DFT results

compound	case	functional	remark	solution energy (taking up rutile TiO2 and giving off monoclinic HfO2) [eV per Ti]
freestanding (101)-oriented tetragonal Hf₀.₅Zr₀.₅O₂ (P42/nmc) thin film with a thickness of 6 cation layers	indexed on a 3.6 × 3.6 × 5.2 Å cell, Hf and Zr in alternate planes, with 2 H2O taken up on each face, doped with 1 Ti for Hf per 45 Å² cell, dopants in the second cation layer at the face with the higher vacuum level before doping	LDA on r2SCAN+rVV10 geometries	not checked against measurements	0.022